Simulation summary

Within r2SCAN, Ga7MnGd8O24 (space group P21/c) is found to have a shear modulus G of 87 GPa and an E-modulus of 226 GPa.
Po4O16SeTe3 (space group P1) was studied in HSE06, where its theoretical energy band gap equals 3.31 eV.